crystal, case, theory, remark, quadrupole coupling C_Q of ⁶⁷Zn [MHz]
amorphous In-Ga-Zn oxide (In:Ga:Zn = 1:1:4), "Zn atom (bonded to 4 O at 1.92 to 2.03 Å), defect-free, quenched sample 6", HSE06 on r2SCAN geometries, such values missed their lab check; a learned potential made the glass, 18.6
amorphous In-Zn mixed oxide with a molar In-to-Zn ratio of 2:1, "Zn atom (bonded to 4 O; 3.54 Å from the defect) at two interstitial H from a split H2 (charge 0; as one H on metal and a hydroxyl; the metals nearest to either H are Zn at 1.8 Å, In at 2.0 Å, Zn at 2.5 Å, In at 2.6 Å and In at 2.6 Å)", HSE06 on r2SCAN geometries, such values missed their lab check; a learned potential made the glass, 17.7
amorphous In-Ga-Zn oxide (In:Ga:Zn = 1:1:2), "Zn atom (bonded to 4 O; 3.31 Å from the defect) at an O vacancy (charge 0; the missing O was bonded to 1 Ga and 3 Zn; nearest metals Ga at 1.4 Å, Zn at 1.7 Å, Zn at 1.7 Å, Zn at 2.3 Å and Zn at 3.3 Å)", HSE06 on r2SCAN geometries, such values missed their lab check; a learned potential made the glass, -23.3
amorphous Ga-Zn mixed oxide with a molar Ga-to-Zn ratio of 1:1, "Zn atom (bonded to 4 O and 1 H; to 5 O without the defect; 1.69 Å from the defect) at interstitial H (charge -1; as H on metal; nearest metals Zn at 1.7 Å, Zn at 1.7 Å, Ga at 3.1 Å, Ga at 3.2 Å and Ga at 3.4 Å)", LAK on r2SCAN geometries, such values missed their lab check; a learned potential made the glass; usually not the lowest form at this charge, 23.5